Computed values

ordered Ge₀.₅Si₀.₅O₂ (space group P1), P1 order with 25% unlike pairs
functional: vdW-DF-C09
remark: doubtful: it includes the strain energy of another functional's geometry
energy difference ΔE with respect to the C2 arrangement having 75% dissimilar-atom pairs: -22.94 meV/atom